Calculated properties

In₂GaSb₃ (#156)
functional: WC
E_form: -0.08 eV/atom

Li₈SnO₆ (#148)
functional: PBEsol
E_form: -1.95 eV/atom

MgPbZrHfO₆ (#82)
functional: PBE
remark: doubtful: it includes the strain energy of another functional's geometry
E_form: -2.66 eV/atom

NbMoN₂ (#166)
functional: WC
remark: doubtful: it includes the strain energy of another functional's geometry
E_form: -0.69 eV/atom

GaAlAsBi (#24)
functional: LDA
E_form: -0.17 eV/atom

Ti2TaRu3 (P4/mmm)
functional: PET-OMAD-S (machine-learned potential)
E_form: -0.61 eV/atom

HfSnSi₂O₈ (#119)
functional: LDA
remark: doubtful: it includes the strain energy of another functional's geometry
E_form: -3.07 eV/atom

BaCaZr₂O₆ (#123)
functional: PBE
remark: doubtful: it includes the strain energy of another functional's geometry
E_form: -3.32 eV/atom

KTlAl₂Cl₈ (#65)
functional: RPBE
E_form: -1.38 eV/atom

BiSb₃SeTe₅ (#160)
functional: RPBE+D3
remark: doubtful: it includes the strain energy of another functional's geometry
E_form: -0.17 eV/atom

Pt₂MnSe₃ (#164)
functional: PET-OMat-S (machine-learned potential)
E_form: -0.28 eV/atom

CoPtB (#46)
functional: MACE-MPA-0 (machine-learned potential)
E_form: -0.14 eV/atom